First-principles data

MS2 gives NaCl-type CdSe (+1.2% (110) biaxial strain) a density of states within about 0.2 eV of the Fermi level of 0.208 states/eV per atom, a mean Fermi velocity of 3.390 10⁵ m/s, an energy relative to the unstrained cell of 2.169 meV/atom and a mean in-plane stress, positive in tension of 1.330 GPa.
r2SCAN predicts that CoCu5 in P4/mmm, No. 123 (lattice parameters set to CoPt5 values) has a density of states within about 0.2 eV of the Fermi level of 0.468 states/eV per atom, a spin polarisation near the Fermi level of -28.34 % and a largest spin moment on one atom of 2.189 μB.
r2SCAN predicts that Ba2SrAg in P4/mmm, No. 123 has a density of states within about 0.2 eV of the Fermi level of 1.011 states/eV per atom, a mean Fermi velocity of 2.940 10⁵ m/s, a Drude plasma energy (mean over directions) of 2.772 eV, a Drude plasma energy (in the basal plane) of 2.856 eV, a Drude plasma energy (along c) of 2.596 eV and a resistivity times mean free path, ρλ (mean over directions) of 24.15 10⁻¹⁶ Ω m².
LAK predicts that Ti3TaIn2 in P4/mmm, No. 123 (at 2.5 GPa) has a density of states within about 0.2 eV of the Fermi level of 0.585 states/eV per atom.
PBEsol predicts that NbNi5 in F-43m, No. 216 (at 4 GPa) has a density of states within about 0.2 eV of the Fermi level of 0.752 states/eV per atom.
LDA gives ordered HfSe1.5Te0.5 in P3m1, No. 156 (-0.75% [1-100] uniaxial strain) a density of states within about 0.2 eV of the Fermi level of 0.195 states/eV per atom.
MS-PBEl predicts that SrLaAg2Si2 in P-3m1, No. 164 has a density of states within about 0.2 eV of the Fermi level of 0.366 states/eV per atom.
PBEsol gives SrCaRh4Sn4 in Cmmm, No. 65 (+3% strain along [001], no Poisson relaxation) a density of states within about 0.2 eV of the Fermi level of 0.463 states/eV per atom, an energy relative to the unstrained cell of 8.925 meV/atom and a uniaxial stress, positive in tension of 3.956 GPa.